Computed values

At the harmonic transition-state theory on r2SCAN+rVV10//rev-vdW-DF2 level, the reaction SiH2N(C(CH3)(NCH3))(CH3)* → Me-amd* + SiH2* on Sc/Si-terminated ScSi(010) (axes c < a < b) (Me-amd: N,N'-dimethylacetamidinate) (remark: the same calculation in rev-vdW-DF2 missed its lab check on barriers; the program warned about an electronic state) shows a log10(k_f/s⁻¹) at 200 °C of 12.5, a log10(k_f/s⁻¹) at 300 °C of 12.5, a log10(k_f/s⁻¹) at 400 °C of 12.6 and a log10 of the reverse rate constant in s⁻¹ at 300 °C, per site at unit coverages of 2.9.
At the harmonic transition-state theory on optB88-vdW//rev-vdW-DF2 level, the reaction N2* → 2 N* on W(110) (remark: the same calculation in rev-vdW-DF2 missed its lab check on barriers) shows a log10(k_f/s⁻¹) at 200 °C of 10.3, a log10(k_f/s⁻¹) at 300 °C of 10.8, a log10(k_f/s⁻¹) at 400 °C of 11.2, a log10 of the reverse rate constant in s⁻¹ at 300 °C, per site at unit coverages of -8.8 and a log10 of the reactive sticking probability at 300 °C of 0.0.
According to harmonic transition-state theory on RPBE//rev-vdW-DF2, H–I bond scission of HI* to H* + I* over Mo(110) (remark: the saddle is mainly another motion than the bond's breaking) has a log10(k_f/s⁻¹) at 200 °C of 12.1, a log10(k_f/s⁻¹) at 300 °C of 12.1, a log10(k_f/s⁻¹) at 400 °C of 12.2, a log10 of the reverse rate constant in s⁻¹ at 300 °C, per site at unit coverages of -8.0 and a log10 of the reactive sticking probability at 300 °C of -0.6.
At the harmonic transition-state theory on optB88-vdW//rev-vdW-DF2 level, the decomposition of surface-bound CH3CH(CH2)NCHCNC(CH2)CH2 to surface-bound CH3CH(CH)NCHCNC(CH2)CH2 and hydrogen adatom on Ni(111) (remark: the same calculation in rev-vdW-DF2 missed its lab check on barriers) shows a log10(k_f/s⁻¹) at 200 °C of 9.0, a log10(k_f/s⁻¹) at 300 °C of 9.8, a log10(k_f/s⁻¹) at 400 °C of 10.4 and a log10 of the reverse rate constant in s⁻¹ at 300 °C, per site at unit coverages of 7.8.
At the harmonic transition-state theory on rev-vdW-DF2 level, the elementary step SiF3* → SiF2* + F* on Si-terminated MoSi2(10-11) (hexagonal phase) (remark: this method missed its lab check on barriers) shows a log10(k_f/s⁻¹) at 200 °C of 11.7, a log10(k_f/s⁻¹) at 300 °C of 11.8, a log10(k_f/s⁻¹) at 400 °C of 11.9 and a log10 of the reverse rate constant in s⁻¹ at 300 °C, per site at unit coverages of 11.5.
At the harmonic transition-state theory on rev-vdW-DF2 level, CNH2* → CNH* + H* on Si-terminated TiSi(210) (b < c < a) (remark: this method missed its lab check on barriers) shows a log10(k_f/s⁻¹) at 200 °C of 3.8, a log10(k_f/s⁻¹) at 300 °C of 5.5, a log10(k_f/s⁻¹) at 400 °C of 6.7 and a log10 of the reverse rate constant in s⁻¹ at 300 °C, per site at unit coverages of 6.3.
According to harmonic transition-state theory on optB88-vdW//rev-vdW-DF2, COH(a) → OH(a) + C(a) on the Si-terminated (111) face of the C54 polymorph of TiSi2 (remark: the same calculation in rev-vdW-DF2 missed its lab check on barriers) has a log10(k_f/s⁻¹) at 200 °C of 10.5, a log10(k_f/s⁻¹) at 300 °C of 10.8 and a log10(k_f/s⁻¹) at 400 °C of 11.1.
At the harmonic transition-state theory on rev-vdW-DF2 level, the reaction Ir(Me-amd)* + H* → Ir* + HMe-amd* on Ir(111) (HMe-amd: N,N'-dimethylacetamidine, Me-amd: N,N'-dimethylacetamidinate) (remark: this method missed its lab check on barriers; the saddle is only one stage's, and another may be higher; DFT didn't follow the whole path) shows a common logarithm of the rate constant of the forward reaction in s⁻¹ per site, at 200 °C and unit coverages of -2.9, a common logarithm of the rate constant of the forward reaction in s⁻¹ per site, at 300 °C and unit coverages of -0.5, a common logarithm of the rate constant of the forward reaction in s⁻¹ per site, at 400 °C and unit coverages of 1.2 and a log10 of the reverse rate constant in s⁻¹ at 300 °C, per site at unit coverages of 7.2.
According to harmonic transition-state theory on r2SCAN+rVV10//rev-vdW-DF2, the elementary step RuO3(OH)* + H* → RuO3* + H2O* on Ru(10-11) (remark: the same calculation in rev-vdW-DF2 missed its lab check on barriers; a bond is so stretched that an adsorbate may be little more than its pieces; the saddle is only one stage's, and another may be higher; the barrier may be far too high, as the path may not begin at the reactant's lowest pose; the path may not begin at the reactant's pose; DFT didn't follow the whole path) has a common logarithm of the rate constant of the forward reaction in s⁻¹ per site, at 200 °C and unit coverages of -0.3, a common logarithm of the rate constant of the forward reaction in s⁻¹ per site, at 300 °C and unit coverages of 2.0 and a common logarithm of the rate constant of the forward reaction in s⁻¹ per site, at 400 °C and unit coverages of 3.7.
At the harmonic transition-state theory on RPBE//rev-vdW-DF2 level, the reaction Ti(N(CH3)2)2(NH2)(Cp)* → Ti(N(CH3)2)2Cp(NH)* + H* on N/Ti-terminated TiN(100) shows a log10(k_f/s⁻¹) at 200 °C of 1.7, a log10(k_f/s⁻¹) at 300 °C of 3.6, a log10(k_f/s⁻¹) at 400 °C of 5.0 and a log10 of the reverse rate constant in s⁻¹ at 300 °C, per site at unit coverages of 5.3.
At the harmonic transition-state theory on RPBE//rev-vdW-DF2 level, the reaction HCHO* → CH2* + O* on Si-terminated ZrSi2(021) (axes c < a < b) shows a log10(k_f/s⁻¹) at 200 °C of 4.4, a log10(k_f/s⁻¹) at 300 °C of 5.9, a log10(k_f/s⁻¹) at 400 °C of 7.0, a log10 of the reverse rate constant in s⁻¹ at 300 °C, per site at unit coverages of -6.0 and a log10 of the reactive sticking probability at 300 °C of -1.0.
According to harmonic transition-state theory on RPBE//rev-vdW-DF2, SiCl2I2(ads) → SiClI2(ads) + Cl(ads) on Si-terminated IrSi(011) (axes b < a < c) (remark: only an estimate, as no saddle converged; the reactant is unbound in this method, so this means little) has a log10(k_f/s⁻¹) at 200 °C of 5.4, a log10(k_f/s⁻¹) at 300 °C of 6.8 and a log10(k_f/s⁻¹) at 400 °C of 7.8.
At the harmonic transition-state theory on r2SCAN+rVV10//rev-vdW-DF2 level, CH4* → CH3* + H* on Al/Rh-terminated RhAl(110) (remark: the same calculation in rev-vdW-DF2 missed its lab check on barriers) shows a log10(k_f/s⁻¹) at 200 °C of 3.8, a log10(k_f/s⁻¹) at 300 °C of 5.0, a log10(k_f/s⁻¹) at 400 °C of 5.8, a log10 of the reverse rate constant in s⁻¹ at 300 °C, per site at unit coverages of 6.7 and a log10 of the reactive sticking probability at 300 °C of -6.2.
According to harmonic transition-state theory on r2SCAN+rVV10//rev-vdW-DF2, the reaction Al(C2H5)(acac)* → Al(C2H5)* + acac* on Al-terminated θ-CuAl2(001) (acac: acetylacetonate) (remark: the same calculation in rev-vdW-DF2 missed its lab check on barriers; DFT didn't follow the whole path) has a log10(k_f/s⁻¹) at 200 °C of 2.1, a log10(k_f/s⁻¹) at 300 °C of 3.9 and a log10(k_f/s⁻¹) at 400 °C of 5.2.
At the harmonic transition-state theory on rev-vdW-DF2 level, the decomposition SiCl3F* → SiCl3* + F* over Ni-terminated δ-Ni2Si(100), indexed with b < a < c (remark: this method missed its lab check on barriers; only an estimate, as no saddle converged) shows a log10(k_f/s⁻¹) at 200 °C of 2.5, a log10(k_f/s⁻¹) at 300 °C of 4.3, a log10(k_f/s⁻¹) at 400 °C of 5.6, a log10 of the reverse rate constant in s⁻¹ at 300 °C, per site at unit coverages of 1.4 and a log10 of the reactive sticking probability at 300 °C of -5.1.
According to harmonic transition-state theory on RPBE//rev-vdW-DF2, the reaction CN* → C* + N* on Al/Ni-terminated NiAl(110) has a log10(k_f/s⁻¹) at 200 °C of -8.3, a log10(k_f/s⁻¹) at 300 °C of -4.6, a log10(k_f/s⁻¹) at 400 °C of -2.1 and a log10 of the reverse rate constant in s⁻¹ at 300 °C, per site at unit coverages of -1.1.
According to harmonic transition-state theory on r2SCAN+rVV10//rev-vdW-DF2, the reaction cyclo[CCHCHCHCH]* → cyclo[CCCHCHCH]* + H* on Al/Sc-terminated Al3Sc(111) precovered with 13.8 Al per nm² (1.16 nm² cell) (remark: the same calculation in rev-vdW-DF2 missed its lab check on clean surfaces' barriers) has a log10(k_f/s⁻¹) at 200 °C of 3.9, a log10(k_f/s⁻¹) at 300 °C of 5.6 and a log10(k_f/s⁻¹) at 400 °C of 6.7.
According to harmonic transition-state theory on r2SCAN+rVV10//rev-vdW-DF2, cyclo[CH(SiI3)CHCHCHCH]_ads → cyclo[CH(SiI2)CHCHCHCH]_ads + I_ads at the Ni/Si-terminated NiSi(111) surface (remark: the same calculation in rev-vdW-DF2 missed its lab check on barriers) has a log10(k_f/s⁻¹) at 200 °C of 8.2, a log10(k_f/s⁻¹) at 300 °C of 9.0, a log10(k_f/s⁻¹) at 400 °C of 9.5, a log10 of the reverse rate constant in s⁻¹ at 300 °C, per site at unit coverages of -5.3 and a log10 of the reactive sticking probability at 300 °C of 0.0.
At the harmonic transition-state theory on optB88-vdW//rev-vdW-DF2 level, the step in which adsorbed WCl6 and adsorbed SiH3 react to give adsorbed WCl5 and adsorbed SiH3Cl on Si-terminated tetragonal WSi2(112) (remark: the same calculation in rev-vdW-DF2 missed its lab check on barriers; no saddle, as the path falls straight to the products) shows a common logarithm of the rate constant of the forward reaction in s⁻¹ per site, at 200 °C and unit coverages of 8.0, a common logarithm of the rate constant of the forward reaction in s⁻¹ per site, at 300 °C and unit coverages of 8.5, a common logarithm of the rate constant of the forward reaction in s⁻¹ per site, at 400 °C and unit coverages of 8.8 and a log10 of the reverse rate constant in s⁻¹ at 300 °C, per site at unit coverages of 7.1.
According to harmonic transition-state theory on RPBE//rev-vdW-DF2, the decomposition of surface-bound C2H6 to surface-bound C2H5 and hydrogen adatom on Rh(211) (remark: the reactant is unbound in this method, so this means little) has a log10(k_f/s⁻¹) at 200 °C of 6.0, a log10(k_f/s⁻¹) at 300 °C of 7.1 and a log10(k_f/s⁻¹) at 400 °C of 7.8.
According to harmonic transition-state theory on optB88-vdW//rev-vdW-DF2, the reaction SiI2N(C(CH3)(NCH(CH3)2))(CH(CH3)2)* → iPr-amd* + SiI2* on Si-terminated NiSi2(111) (iPr-amd: N,N'-diisopropylacetamidinate) (remark: the same calculation in rev-vdW-DF2 missed its lab check on barriers; a reactant or product has no intact minimum; further bonds break past the saddle) has a log10(k_f/s⁻¹) at 200 °C of 5.9, a log10(k_f/s⁻¹) at 300 °C of 7.2 and a log10(k_f/s⁻¹) at 400 °C of 8.1.
According to harmonic transition-state theory on optB88-vdW//rev-vdW-DF2, the reaction Ta(N(CH3)2)3(NH2)* → Ta(HN(CH3)2)(N(CH3)2)2(NH)* on N-terminated ε-TaN(10-11) (remark: the same calculation in rev-vdW-DF2 missed its lab check on barriers) has a log10(k_f/s⁻¹) at 200 °C of -4.5, a log10(k_f/s⁻¹) at 300 °C of -1.2, a log10(k_f/s⁻¹) at 400 °C of 1.1 and a log10 of the reverse rate constant in s⁻¹ at 300 °C of -4.0.
At the harmonic transition-state theory on r2SCAN+rVV10//rev-vdW-DF2 level, the reaction AlCpCl2* → AlCl2* + (Cp)* on Al-terminated Al3Ta(110) (remark: the same calculation in rev-vdW-DF2 missed its lab check on barriers; the saddle has no imaginary mode on a rigid slab) shows a log10(k_f/s⁻¹) at 200 °C of 6.0, a log10(k_f/s⁻¹) at 300 °C of 7.2, a log10(k_f/s⁻¹) at 400 °C of 8.0, a log10 of the reverse rate constant in s⁻¹ at 300 °C, per site at unit coverages of 10.9 and a log10 of the reactive sticking probability at 300 °C of 0.0.
According to harmonic transition-state theory on RPBE//rev-vdW-DF2, SiI3CH2CHCH2(ads) → SiI2CH2CHCH2(ads) + I(ads) on Si-terminated PtSi(011) (axes b < a < c) (remark: the barrier may be too low, as DFT didn't follow the whole path) has a log10(k_f/s⁻¹) at 200 °C of 8.1, a log10(k_f/s⁻¹) at 300 °C of 8.9, a log10(k_f/s⁻¹) at 400 °C of 9.5, a log10 of the reverse rate constant in s⁻¹ at 300 °C, per site at unit coverages of -2.0 and a log10 of the reactive sticking probability at 300 °C of -6.8.
At the harmonic transition-state theory on optB88-vdW//rev-vdW-DF2 level, Ti(CH3)I3 dissociation into TiI3 and CH3 on the Al-terminated (110) surface of γ-TiAl (remark: the same calculation in rev-vdW-DF2 missed its lab check on barriers) shows a log10(k_f/s⁻¹) at 200 °C of 8.5, a log10(k_f/s⁻¹) at 300 °C of 9.4, a log10(k_f/s⁻¹) at 400 °C of 10.1 and a log10 of the reverse rate constant in s⁻¹ at 300 °C, per site at unit coverages of 9.0.
At the harmonic transition-state theory on RPBE//rev-vdW-DF2 level, the reaction SiHCl3* → SiCl3* + H* on Si-terminated CoSi2(111) (remark: the reactant is unbound in this method, so this means little) shows a log10(k_f/s⁻¹) at 200 °C of 5.4, a log10(k_f/s⁻¹) at 300 °C of 6.6 and a log10(k_f/s⁻¹) at 400 °C of 7.5.
According to harmonic transition-state theory on RPBE//rev-vdW-DF2, CH3O(ads) → HCHO(ads) + H(ads) on Si-terminated Mo3Si(110) has a log10(k_f/s⁻¹) at 200 °C of -0.7, a log10(k_f/s⁻¹) at 300 °C of 1.5, a log10(k_f/s⁻¹) at 400 °C of 3.1 and a log10 of the reverse rate constant in s⁻¹ at 300 °C, per site at unit coverages of 10.5.
According to harmonic transition-state theory on RPBE//rev-vdW-DF2, the decomposition of surface-bound BH3 to surface-bound BH2 and hydrogen adatom on Cu(111) has a log10(k_f/s⁻¹) at 200 °C of 7.6, a log10(k_f/s⁻¹) at 300 °C of 8.6, a log10(k_f/s⁻¹) at 400 °C of 9.3, a log10 of the reverse rate constant in s⁻¹ at 300 °C, per site at unit coverages of 11.4 and a log10 of the reactive sticking probability at 300 °C of -0.6.